| compound | symmetry | case | measured | method | E_vac − E_CBM [eV] |
|---|---|---|---|---|---|
| Bi2Te3 | R-3m | sheet, 1 layer | Bi2Te3 (R-3m): electron affinity = 5.2 eV | DFT (LDA) | 4.5 |
| (11-20)-oriented In2PSb surface | P3m1, no. 156 | 4.4 Å film | - | WC | 3.5 |
| (0 0 1)-oriented alpha-cristobalite GeO2 surface | - | 7.3 Å film | - | HSE06@PBE | 5.6 |
| InGaBP3 | P3m1 | (11-20) surface, 7.5 Å film | - | HSEsol | 4.0 |
| indium aluminum arsenide (In4AlAs5) | I-4m2, no. 119 | (1 0 0)-oriented surface, 6.4 Å film | - | DFT-PBEsol | 4.7 |
| GaAlP2 | P3m1 | (11-20) surface, 7.6 Å film | - | DFT (LDA) | 4.2 |
| indium gallium arsenide (InGaAs2) | P3m1, no. 156 | (11-20)-oriented surface, 4.2 Å film | - | DFT-PBE | 3.6 |
| (11-20)-oriented CuPt-ordered GaAlAs2 surface | - | 6.0 Å film | - | DFT (r2SCAN) | 4.9 |